Calculated properties

Task: estimate the BLYP result for TaNbAsP (Cm) (remark: doubtful: it includes the strain energy of another functional's geometry).
Answer: ΔEf -0.6 eV/atom

Task: estimate the HSE06 result for ordered CdS0.4Se0.6 (C2).
Answer: ΔEf -0.8 eV/atom

Q: What does r²SCAN give for MgCd2Se3 (Imm2)?
A: The ΔEf is -1.0 eV/atom.

Q: What does PBEsol give for the Mn-Fe-Pt-Ni compound MnFe7Pt3Ni3 (P4mm)?
A: The ΔEf is 0.0 eV/atom.

Task: estimate the vdW-DF3-opt1 result for SnGe6Si (I-4) (remark: doubtful: it includes the strain energy of another functional's geometry).
Answer: ΔEf 0.0 eV/atom

Task: estimate the r²SCAN result for BaMg2Au (R3m).
Answer: ΔEf -0.4 eV/atom

Task: estimate the LDA result for NaCdAs (sodium cadmium arsenide) (Pnma) (remark: doubtful: it includes the strain energy of another functional's geometry).
Answer: ΔEf -0.4 eV/atom

Q: What does WC give for the Co-Ni-Cu compound Co4Ni3Cu3 (P3m1) (remark: doubtful: it includes the strain energy of another functional's geometry)?
A: The ΔEf is 0.1 eV/atom.

Q: What does PET-MAD-S 1.6 (machine-learned potential) give for the Ta-Nb-W-Mo compound Ta2NbW2Mo2 (Amm2)?
A: The ΔEf is 0.0 eV/atom.

Q: What does r²SCAN give for the Ti-Ir-Rh-In compound Ti3Ir2RhIn3 (P-62m)?
A: The ΔEf is -0.6 eV/atom.

Task: estimate the r²SCAN result for V2MoS6 (vanadium molybdenum sulfide) (C2/m) (remark: doubtful: it includes the strain energy of another functional's geometry).
Answer: ΔEf -0.9 eV/atom

Task: estimate the optPBE-vdW result for the Pt-Ni-Cu compound Pt2NiCu3 (I41/amd) (remark: doubtful: it includes the strain energy of another functional's geometry).
Answer: ΔEf -0.1 eV/atom